Computed values

Crystal  Symmetry  measured  Functional  Remark  Result
monoclinic AuPtBaSb2  No. 11  -  r²SCAN+rVV10  -  maximum ρλ over the transport axes 41.1 ×10⁻¹⁶ Ω m²
tetragonal PdY2RaO5  No. 127  -  r²SCAN  -  Pd–O nearest-neighbor distance 2.01 Å; Y–O nearest-neighbor distance 2.24 Å; Ra–O nearest-neighbor distance 2.95 Å
orthorhombic Zn6YCa5  No. 65  -  r²SCAN  -  mean Bader atomic volume of calcium 15.3 Å³; mean Bader atomic volume of yttrium 18.5 Å³; mean Bader atomic volume of zinc 32.1 Å³
tetragonal Bi2Ca2Ba2O  No. 139  -  r²SCAN+rVV10  -  Ca–O nearest-neighbor distance 2.47 Å; Ba–O nearest-neighbor distance 2.92 Å; Ca–Bi nearest-neighbor distance 3.36 Å
orthorhombic HfFr2S3  No. 63  -  r²SCAN+rVV10  -  V/N 34.0 Å³/atom
YNiZn4  Pmma  -  r²SCAN  -  interband imaginary permittivity ε″ at 3 eV 14; interband imaginary permittivity ε″ at 5 eV 7.5
Co2O3  Pbcn  Co2O3 (phase not stated): density 5.18 g/cm³ (given as specific gravity)  r²SCAN+U  -  convex hull distance ΔE_hull 93 meV atom⁻¹; D_calc 6.70 g/cm^3
rhombohedral Sn2Ni3Mg2  No. 160  -  r²SCAN  -  unscreened Drude ħω_p 5.14 eV; minimum unscreened ħω_p over polarizations 4.55 eV; energy of the lowest-lying plasmon 14.83 eV; LSPR quality factor −ε′/ε″ (λ = 633 nm) 0.33; solar absorptance at zero transmittance 41 %; light transmittance τv of a 10 nm layer 46 %
rhombohedral Al6Ga12In  No. 166  -  r²SCAN  metallic, and in good metals electrons carry most of the heat  ratio of bulk to shear moduli (K/G) 3.17; P-wave velocity VP 4.11 km/s; speed of sound (transverse waves) 1.94 km/s; Debye velocity 2.18 km/s; θD 245 K; minimum phonon thermal conductivity 0.63 W/(m·K)
tetragonal MnNaSb  No. 129  -  r²SCAN  -  magnetic moment per atom 0.00 Bohr magnetons per atom
olivine-type lithium lutetium silicate  -  -  r²SCAN  -  conduction-band density-of-states effective mass 0.52 m_e; effective density of states in the conduction band at 300 K 9.4e+18 cm⁻³; energy separation between the two lowest conduction bands 0.92 eV; effective mass of a hole (m*h) 2.9 m_e; density-of-states mass md* for holes 3.5 m_e; effective valence band density of states (300 K) 1.6e+20 cm⁻³
trigonal IrBaSbO6  No. 149  -  r²SCAN  -  Ir–O nearest-neighbor distance 1.97 Å; Sb–O nearest-neighbor distance 2.00 Å; Ba–O nearest-neighbor distance 2.71 Å